First-principles data

amorphous InGaZnO4 of low density (5.53 g/cm³), Zn atom (bonded to 5 O; 3.97 Å from the defect) at interstitial H (charge -1; as a hydroxyl; nearest metals Ga at 2.3 Å, Ga at 2.4 Å, Ga at 3.0 Å, Ga at 3.0 Å and Ga at 3.1 Å)
functional: HSE06 on r2SCAN geometries
remark: such values missed their lab check; a learned potential made the glass; metals trap two of the electrons, and in HSE06 such forms are almost never as stable as charge +1; includes a lasting rearrangement of the glass; the sign means little, as η is near 1
quadrupole coupling C_Q of ⁶⁷Zn: 11.5 MHz

alpha-quartz SiO2 (P3221), As on Si's site next to interstitial H, charge +1, spin 1/2, about C1 symmetry, nucleus: O with 1 H at 0.99 Å, 1 Si at 1.68 Å and 1 As at 2.20 Å, 2.2 Å from the atom with the most spin
functional: HSE
remark: this charge is never the stable one
isotropic ¹⁷O hyperfine coupling a: -171 MHz
axial ¹⁷O hyperfine coupling b (A∥ = a + 2b): -30.9 MHz
quadrupole coupling eQVzz/h of ¹⁷O: 6.35 MHz
field-gradient asymmetry η: 0.83
net spin on the atom (in its Voronoi cell): 0.179 electrons
net s spin on the atom (in its PAW sphere): 0.020 electrons

clean ruthenium (0001) surface, trichloro(cyclopentadienyl)hafnium adsorbed on a full inhibitor layer of acetic acid (bound by AcOH → C2H3O2* + ½ H2; 7.6 per nm²), less one molecule per cell,, supercell area 1.57 nm², p_gas = 10 Pa
functional: transition-state theory on optB88-vdW//r2SCAN+rVV10
remark: not checked against measurements; with estimated vibrations
log10 of the equilibrium fractional coverage by the intact molecule, ignoring reactions (250 °C): -9.3

otherwise H-covered Si(110), reaction Si3H8(g) → Si2H5* + SiH3* (dissociative adsorption) at two bonded surface atoms (bare Si and bare Si), 1.25 nm² cell
functional: RPBE//r2SCAN+rVV10
remark: r2SCAN+rVV10 missed its lab check on barriers; a lower path may exist
activation barrier (from the adsorbed state): 0.47 eV
transition-state energy (relative to the separated reactants): 0.71 eV
reverse barrier: 2.08 eV
overall barrier (largest rise from any state to a later one): 0.71 eV

amorphous HfO2 with 6.7 F per nm², reaction MoF6 → MoF5* + F* (with one of the surface's O pulled off it and onto the Mo in the product's settled form), 1.19 nm² cell
functional: r2SCAN+rVV10
remark: this method missed its lab check on barriers; includes a rearrangement of the surface; one patch of a glass that a learned potential made; the slab has a lower form
activation barrier (from the adsorbed state): 0.12 eV